First-principles data

When tetragonal YSc₂In₂N₅ (space group I4/mmm) is calculated with PBEsol, the energy relative to the I4mm order is -9.498 meV/atom.